Simulation summary

Q: What does r2SCAN meta-GGA give for tetragonal Pt₁₂ZnSn₃ (P4/mmm, tetragonal)?
A: The L* value is 84, the a* (CIELAB colour) is -2, the b* is 2 and the CIELAB chroma C* is 3.

Q: What does r2SCAN meta-GGA give for cubic ZrAl₇ (Fm-3m, cubic)?
A: The density of states at the Fermi energy is 0.54 per eV per atom.